Simulation summary

Formula, Space group, Functional, Remark, Enthalpy of mixing ΔH_mix from the R-3m end members SbAgSe2 and AsAgSe2 [meV atom⁻¹]
Sb3AsAg4Se8, No. 166, DFT-HSE06, doubtful: it includes the strain energy of another functional's geometry, 9.277